Calculated properties

[r²SCAN+D3(BJ)+SOC] Y4Ga2N (I4/mmm), (001) surface, 22.3 Å film (remark: doubtful: it includes the strain energy of another functional's geometry): surface energy = 0.9 J/m²